| Compound | Space group | Functional | Result |
|---|---|---|---|
| PdPt6Cu5 | P2/m | r2SCAN meta-GGA | electric field gradient asymmetry η at the palladium nucleus 0.96 |
| AuCa<sub>3</sub>Ba | Pm-3m, cubic | r2SCAN meta-GGA | electric field gradient asymmetry η at the calcium nucleus 0.00 |
| Pt<sub>8</sub>RhFe<sub>2</sub> | C2/m, monoclinic | r2SCAN meta-GGA | electric field gradient asymmetry η at the rhodium nucleus 0.45 |
| PtNi | C2/m, monoclinic | r2SCAN meta-GGA | electric field gradient asymmetry η at the nickel nucleus 0.16; platinum electric field gradient (V<sub>zz</sub>) -3.81 ×10²¹ V/m²; electric field gradient asymmetry η at the platinum nucleus 0.59 |
| IrRuBiBa<sub>3</sub>O<sub>9</sub> | Cc, monoclinic | r2SCAN meta-GGA | electric field gradient asymmetry η at the bismuth nucleus 0.15; electric field gradient asymmetry η at the ruthenium nucleus 0.73 |
| Al<sub>4</sub>IrRh | C2/m, monoclinic | r2SCAN meta-GGA | electric field gradient asymmetry η at the rhodium nucleus 0.25; iridium electric field gradient (V<sub>zz</sub>) -18.6 ×10²¹ V/m²; electric field gradient asymmetry η at the iridium nucleus 0.32; absolute value of the nuclear quadrupole coupling constant of iridium 367 MHz; highest pure quadrupole resonance frequency of iridium 187 MHz |
| AuMnNa<sub>2</sub>Br<sub>6</sub> | P1, triclinic | r2SCAN+U+rVV10 | electric field gradient asymmetry η at the manganese nucleus 0.21; gold electric field gradient (V<sub>zz</sub>) -29.9 ×10²¹ V/m²; electric field gradient asymmetry η at the gold nucleus 0.26 |
| TiCoNiPt | Pmmm | r2SCAN meta-GGA | electric field gradient asymmetry η at the nickel nucleus 0.00 |
| FePt3Cu | C2/c | r2SCAN meta-GGA | electric field gradient asymmetry η at the iron nucleus 0.29 |
| Na2LaNpS4 | P2/m | r2SCAN meta-GGA | electric field gradient asymmetry η at the lanthanum nucleus 0.23 |
| USI3 | Imma | r2SCAN+rVV10 | electric field gradient asymmetry η at the sulfur nucleus 0.71 |
| Pt<sub>2</sub>RhFe | Cmmm, orthorhombic | r2SCAN meta-GGA | electric field gradient asymmetry η at the iron nucleus 0.05; electric field gradient asymmetry η at the rhodium nucleus 0.82; platinum electric field gradient (V<sub>zz</sub>) 3.33 ×10²¹ V/m²; electric field gradient asymmetry η at the platinum nucleus 0.82 |
| Pt<sub>4</sub>RhW | Pmmm, orthorhombic | r2SCAN meta-GGA | electric field gradient asymmetry η at the tungsten nucleus 0.62 |
| PtPd<sub>2</sub>Ni<sub>2</sub> | Immm, orthorhombic | r2SCAN meta-GGA | electric field gradient asymmetry η at the palladium nucleus 0.34 |
| AuNiLaGe<sub>2</sub> | I-4m2, tetragonal | r2SCAN meta-GGA | electric field gradient asymmetry η at the gold nucleus 0.00; absolute value of the nuclear quadrupole coupling constant of gold 15.9 MHz; highest pure quadrupole resonance frequency of gold 7.94 MHz |
| YAgAu3 | P21/m | r2SCAN meta-GGA | electric field gradient asymmetry η at the silver nucleus 0.23 |
| PtCoGe | P2<sub>1</sub>/m, monoclinic | r2SCAN meta-GGA | electric field gradient asymmetry η at the cobalt nucleus 0.25; platinum electric field gradient (V<sub>zz</sub>) -16.5 ×10²¹ V/m²; electric field gradient asymmetry η at the platinum nucleus 0.04 |
| AuLaBaS<sub>3</sub> | Pnma, orthorhombic | r2SCAN+rVV10 | electric field gradient asymmetry η at the barium nucleus 0.16 |
| Ir<sub>5</sub>Rh<sub>6</sub>Co | Immm, orthorhombic | r2SCAN meta-GGA | electric field gradient asymmetry η at the cobalt nucleus 0.19 |
| Ba2Pt4Zn3Ga | P-4m2 | r2SCAN meta-GGA | electric field gradient asymmetry η at the gallium nucleus 0.00 |
| Ir<sub>2</sub>TaYSb<sub>2</sub> | Pmn2<sub>1</sub>, orthorhombic | r2SCAN meta-GGA | electric field gradient asymmetry η at the tantalum nucleus 0.53 |
| IrRh<sub>2</sub>Mg | Imm2, orthorhombic | r2SCAN meta-GGA | electric field gradient asymmetry η at the rhodium nucleus 0.22 |
| Pt<sub>4</sub>RhMo | C2/m, monoclinic | r2SCAN meta-GGA | electric field gradient asymmetry η at the molybdenum nucleus 0.17 |
| Cr2CoIr | P4/mmm | r2SCAN meta-GGA | electric field gradient asymmetry η at the cobalt nucleus 0.18 |